Computed values

When a neutral Bi-on-Pt antisite in Hf2Pt2InBi (space group I-42d) (24-atom cell) is calculated with DFT (LDA), the calculated gap between the highest occupied and lowest unoccupied levels is 0.000 eV.
We ran DFT (LDA) on the In_Ga defect (site 2 of 3) in gallium aluminum antimonide Ga6AlSb7 (space group Imm2, no. 44) (1/12 substitution) and found that its calculated gap between the highest occupied and lowest unoccupied levels is 0.000 eV.
When a neutral Ge vacancy in Sr3Ga3Ge2TaO14 (space group P321) (46-atom cell) is calculated with DFT-HSE06, the calculated gap between the highest occupied and lowest unoccupied levels is 1.822 eV, the total magnetization of the cell is 2 μB and the maximum local spin moment is 0.611 μB.
When the In_Sn defect in Cu2HgSnSSe3 (space group Cm, no. 8) (1/4 substitution) is calculated with BEEF-vdW, the calculated gap between the highest occupied and lowest unoccupied levels is 0.000 eV.
When the C_N defect in InGaNAs (space group Pmc21, no. 26) (1/8 substitution) is calculated with DFT-r2SCAN, the calculated gap between the highest occupied and lowest unoccupied levels is 0.000 eV.
When BaIrPtO6 (space group P312) is calculated with OFR2 (remark: doubtful: the moment doesn't fit the electron count, so bands are partly filled on this k-mesh), the calculated gap between the highest occupied and lowest unoccupied levels is 0.000 eV.
We ran DFT-HSE06 on the Cd_Au defect (6-fold site) in ScAuOSe (space group P21, no. 4) (1/8 substitution) and found that its calculated gap between the highest occupied and lowest unoccupied levels is 0.000 eV.
We ran GFN1-xTB (tight binding) on the N_Ge defect in GeSi5 (space group Pmn21, no. 31) (1/4 substitution) and found that its calculated gap between the highest occupied and lowest unoccupied levels is 0.000 eV.